Task: estimate the DFT-r2SCAN result for NbScGe (space group P4/nmm).
Answer: mass density 6.13 g cm⁻³, decomposition energy ΔE<sub>d</sub> (compound minus competing phases) -28 meV atom⁻¹, E<sub>coh</sub> per atom 5.50 eV atom⁻¹ and electronic density of states at the Fermi level N(E<sub>F</sub>) 0.45 per eV per atom

Task: estimate the r2SCAN+rVV10 result for Rh<sub>6</sub>CsTe<sub>2</sub> (space group P4/mmm).
Answer: mass density 8.94 g cm⁻³, decomposition energy ΔE<sub>d</sub> (compound minus competing phases) 87 meV atom⁻¹, E<sub>coh</sub> per atom 4.78 eV atom⁻¹ and electronic density of states at the Fermi level N(E<sub>F</sub>) 0.77 per eV per atom

Task: estimate the r2SCAN+rVV10 result for AlInTeO<sub>6</sub> (space group P-31c).
Answer: mass density 6.15 g cm⁻³, decomposition energy ΔE<sub>d</sub> (compound minus competing phases) 13 meV atom⁻¹ and E<sub>coh</sub> per atom 4.93 eV atom⁻¹

Task: estimate the r2SCAN+rVV10 result for W<sub>2</sub>Nb<sub>5</sub>Pd<sub>2</sub>N<sub>6</sub> (space group R3m).
Answer: mass density 10.77 g cm⁻³, decomposition energy ΔE<sub>d</sub> (compound minus competing phases) 29 meV atom⁻¹, E<sub>coh</sub> per atom 6.89 eV atom⁻¹ and electronic density of states at the Fermi level N(E<sub>F</sub>) 0.21 per eV per atom